Computed values

At the r2SCAN+rVV10 level, the reaction Hf-N + HCl → Hf-Cl + H-N of one molecule with one Hf-N bond in glassy Hf2Si2O5N2 (one representative 2.41 Å Hf–N bond, first shell of attacked Hf: 5 O + 3 N, of leaving N: 2 Si + 2 Hf at 90°, 97° and 129° from the bond, values for the reacted structure) (remark: a learned potential made the glass; other bonds change too; the molecule falls apart with no barrier; the attacked bond doesn't fully break) shows an internuclear distance r between the attacked hafnium and the leaving nitrogen of 2.45 Å, a Hf···Cl separation of the attacked centre and the guest molecule's Cl of 3.09 Å, an interatomic distance between the reacting molecule's Cl and the migrating H of 2.29 Å and a N(leaving)–H(transferred) distance of 1.04 Å.